Formula & Case & Functional & Remark & Result \\
\hline
C$_{2}$H$_{2}$ adsorbate on the Al/Sc-terminated Al$_{3}$Sc(111) facet & - & optB88-vdW//rev-vdW-DF2 & the same calculation in rev-vdW-DF2 missed its lab check & E$_{ad}$ (negative = bound) -2.35 eV; formation energy (reference species: CH$_{4}$(g), H$_{2}$(g)) 2.08 eV \\
amorphous HfO2 with 6.7 OH per nm² & reaction OH* + Hthd → thd* + H2O (Hthd = 2,2,6,6-tetramethyl-3,5-heptanedione (enol)), 2.39 nm² cell, gas at 10 Pa & transition-state theory on ωB97M-V//r²SCAN+rVV10 & not checked against measurements; one patch of a glass that a learned potential made; other bonds change too; with estimated vibrations & k$_{B}$ T² d ln k$_{des}$/dT for the gaseous product at 250 °C 0.77 eV; log10(k$_{des}$/s⁻¹) of the gaseous product at 250 °C 8.3 \\